DFT results

crystal  symmetry  theory  surface energy weighted by Wulff facet area fractions [J m-2]  largest {hkl} Wulff area fraction [%]  Wulff shape flatness  particle elongation (Gibbs–Wulff construction)  Wulff crystal sphericity  formation energy at a particle size of 5 nm [eV/atom]
Ca4LaTe5  R-3m  r2SCAN+rVV10  0.485  100  1  1.01  0.81  -1.749
Ti2CN  R-3m  r²SCAN  1.57  100  1  1  0.81  -1.356